| Formula | Space group | Case | Theory | Remark | Result |
|---|---|---|---|---|---|
| ScAl7N8 | Cm | Co on Sc's site, an ordered alloy | HSE06 hybrid DFT | this method missed its lab check | maximum stable charge state 2 e; q_min (lowest stable charge state) -1 e |
| cubic molybdenum | Im3̄m, No. 229 | interstitial H atom, energetically preferred site, H with 4 neighboring Mo, referenced to H₂ gas | r2SCAN+rVV10 on rescaled r2SCAN geometries | - | solution energy E_sol excluding zero-point energy 0.59 eV; energy of dissolution (r2SCAN ZPVE included) 0.70 eV |
| isolated neutral Al–Pb diatomic system | - | spin-polarized (unrestricted), lowest state found | scalar-relativistic r2SCAN | - | number of excess majority-spin electrons at a distance of 0.25 Å 1; number of excess majority-spin electrons at a distance of 0.3 Å 1; number of excess majority-spin electrons at a distance of 0.35 Å 1; number of excess majority-spin electrons at a distance of 0.4 Å 1; number of excess majority-spin electrons at a distance of 0.45 Å 1; number of excess majority-spin electrons at a distance of 0.5 Å 1 |
| freestanding nanosheet of polar Pmn2_1-phase HfO₂ with (011) faces and 5 cation layers | - | 3.4 × 5.1 × 3.8 Å cell setting, extra F⁻ on the positive side and F in place of O on the negative side, 1 each per 43 Å² cell | r2SCAN+rVV10 | the same calculation in HSE06 missed its lab check; it may have no barrier to the lower form; only metastable; the k-mesh can miss a band edge | ionization energy from the bulk VBM at the positive polar surface 8.55 eV; IP (bulk VBM, P⁻ surface) 8.13 eV |
| beta-silicon nitride | - | Sb-for-Si substitution | HSE06 hybrid DFT | a further charge may be stable; this method missed its lab check | maximum stable charge state 1 e; q_min (lowest stable charge state) -3 e |
| single Ti atom on unsupported pristine monolayer hexagonal BN at 4% equibiaxial tensile strain | - | at the transition state for crossing the sheet | r2SCAN+rVV10 | - | E_def(sheet) 10.68 eV |
| IrOCp adsorbed on Ir(211) | - | - | RPBE//rev-vdW-DF2 | the same calculation in rev-vdW-DF2 missed its lab check; some starts fell apart, so it may be short-lived | formation energy taking Ir(s), CH₄(g), H₂O(g) and H₂(g) as the reference states 6.41 eV |
| acetic acid adsorbed on hydroxylated wurtzite ZnO(0001), with 5.6 bridging OH per nm² | - | molecularly adsorbed at 0.92 per nm² | HSE06-D3//r2SCAN+rVV10 | not checked against measurements; the slab has an unscreened polarization field; at best metastable, as a reacted form is lower in r2SCAN+rVV10; a bond of the surface opens | adsorption energy E_ads (negative = exothermic) -1.37 eV |
| Si(100)-(2×1):H with one H on each dimer atom | - | etch step (*Si)2(*SiH)SiH + NH3(g) → (*Si)2SiH(NH2) + *SiH2 (NH3 breaking the Si-Si dimer bond), 1.18 nm² surface cell | HSE06-D3(BJ)//r2SCAN+rVV10 | r2SCAN+rVV10 missed its lab check on barriers | ΔE‡ relative to the adsorbed state 0.92 eV; transition-state energy vs. reactants at infinite separation 0.70 eV; reverse barrier 1.01 eV; maximum energy climb along the reaction path, from any state to a later one 0.92 eV |
| hexagonal vanadium disilicide | P6₂22, No. 180 | freestanding 0.84 nm (0001) film, thickness 4 ML, temperature 300 K, current direction [112̄0], resolved by atomic-sphere weights | r2SCAN meta-GGA | magnetic here, unlike the bulk, perhaps spuriously | layer-resolved ballistic conductance fraction (layer 1 from the top, mixed V–Si plane) 27.3 %; layer-resolved ballistic conductance fraction (layer 2 from the top, mixed V–Si plane) 27.6 %; layer-resolved ballistic conductance fraction (layer 3 from the top, mixed V–Si plane) 23.1 %; layer-resolved ballistic conductance fraction (layer 4 from the top, mixed V–Si plane) 22.0 % |
| rutile TiO2 with 2 Y for Ti and 1 O vacancy in 8 formula units | - | lowest arrangement found, (110) film clamped to the lattice of SnO2, space group Imm2, the ideal rutile cell's axes a ≤ b, single domain at 0 K and fixed strain | DFT-LDA | the same calculation in r2SCAN+rVV10 missed its lab check; for one orientation of the dopants; r2SCAN+rVV10 missed a lab check of how strain shifts anatase's soft mode; undoped rutile TiO2 comes out much too soft | out-of-plane ΔP at 1 MV/cm (softer polarity) 1.19 μC/cm2; energy-storage density W at 1 MV/cm normal to the film in the softer sense 0.60 J/cm³ |
| Fd-3m Ge_(1−x)Sb_x with x = 1.85% (8.1×10²⁰ substitutional Sb atoms per cm³) | - | periodic array of neutral dopants, at the undoped r2SCAN lattice, conduction band edge taken at L | r2SCAN meta-GGA | the same calculation in HSE06 missed its lab check | relative SOC correction to m_opt for the undoped host with rigid bands at the same electron concentration n 0.0 % |
| (101)-oriented alpha-cristobalite SiO₂ with 4.9 Q3 Si-OH surface sites per nm² | - | band of the Hf-O stretch of OH bonded to Hf (mixed with the motion of the slab's own bonds; the highest in wavenumber of 3 such; one mode per cell) at the reacting site before the step Hf-O-H* + HfCl4 → Hf-O-HfCl3* + HCl (earlier: HfCl4 binds at O-H and loses Cl as HCl, then H2O replaces the grafted group's Cl with OH, releasing HCl (three times)), cell area 1.6 nm² | GGA-PBEsol | not checked against measurements; less sure, as it couples to atoms that were held; rough, from few k-points | in-plane IR intensity per cell (x + y) 32 km/mol |
| hydroxylated m-ZrO₂(1̄11) at a bridging OH coverage of 4.5 nm⁻² | - | C atom (in C2F3O2; bonded to 3 F and C) of the adsorbed product of the step OH* + CF3COOH → O2CCF3* + H2O, at a coverage of 0.75/nm² | r2SCAN ΔSCF on r2SCAN+rVV10 geometries | its lab check passed, but had no case like this; the product may have lower forms | C 1s XPS peak position on a binding-energy scale zeroed at the adsorbate-free surface's vacuum level and calibrated with one measured line 297.31 eV |
| Co_4/WC(0001)-W (clean surface, W-terminated) | - | lowest-energy non-flat-lying structure | r2SCAN+rVV10 | - | closest Co···Co contact within the cluster 2.34 Å; d_min to surface W 2.45 Å; Q_Bader of the cluster -0.60 e; sum of the Hirshfeld spin moments of the cluster atoms 7.3 μ_B; cluster–support adhesion energy, E_adh (gas-phase cluster fixed in the adsorbed geometry as reference, positive for binding) 9.87 eV |
| CH₃C(CH)CH₃* → CH₃C(C)CH₃* + H* on Ru(0001) | - | - | optB88-vdW//rev-vdW-DF2 | not checked against measurements | reaction energy relative to isolated adsorbed species, without coadsorbate interactions -0.50 eV |